First-principles data

1. WMn2Al in P4/mmm, keeping the WMn2In lattice: GGA-PBEsol orbital magnetic moment of the most magnetic element 0.031 μ_B
2. FeCo2Rh in I-4m2, keeping the FeIr2Rh lattice: GGA-PBEsol orbital magnetic moment of the most magnetic element 0.069 μ_B
3. MnSe2 in P-3m1: LDA orbital magnetic moment of the most magnetic element 0.020 μ_B
4. HfFe4Al8 in I4/mmm, at 7.5 GPa: r²SCAN (remark: doubtful) orbital magnetic moment of the most magnetic element 0.045 μ_B
5. Mn2CoAl3 in P4/mmm: GGA-PBEsol orbital magnetic moment of the most magnetic element 0.029 μ_B, polycrystalline Poisson's ratio ν (Hill average) 0.237, longitudinal acoustic velocity (polycrystalline average) 7.033 km s⁻¹, aggregate shear-wave velocity VS 4.126 km s⁻¹, elastic Debye temperature θD 590.9 K
6. ordered MnAl0.5Ga0.5 in P4/mmm, keeping the Mn2CuGa lattice: GGA-PBEsol orbital magnetic moment of the most magnetic element 0.022 μ_B
7. Fe3Co in Cmmm: GGA-PBEsol orbital magnetic moment of the most magnetic element 0.048 μ_B
8. MnAu2Sn in Fm-3m, +1.5% uniaxial strain along [111], other dimensions held: GGA-PBEsol orbital magnetic moment of the most magnetic element -0.007 μ_B, strain energy per atom 1.578 meV atom⁻¹, σ_uniaxial (tensile > 0) 2.076 GPa